Calculated properties

wurtzite GaN (P63mc), Co on Ga's site, charge +1, spin 5/2, about C3v symmetry, nucleus: Ga with 4 N at 1.94 to 1.95 Å, 4.51 Å from the atom with the most spin, mean of 3 alike by HSE06 (remark: the isotropic part lacks core polarization) → ⁶⁹Ga isotropic hyperfine coupling -0.75 MHz, anisotropic part (A∥ − a_iso)/2 of the ⁶⁹Ga hyperfine interaction 0.18 MHz
β-Ga2O3 (C2/m), Ca on Ga's site next to Zr on Ga's site, charge +1, spin 1/2, on the Ga site with 6 O at a mean 2.00 Å and the Ga site with 6 O at a mean 2.00 Å, about C1 symmetry, nucleus: Ga with 6 O at 1.93 to 2.07 Å, 2.07 Å from the atom with the most spin by r2SCAN on HSE06 geometries (remark: the isotropic part lacks core polarization; in a test radical the isotropic part was over 25% off the all-electron value) → ⁶⁹Ga isotropic hyperfine coupling -43.6 MHz, anisotropic part (A∥ − a_iso)/2 of the ⁶⁹Ga hyperfine interaction -0.63 MHz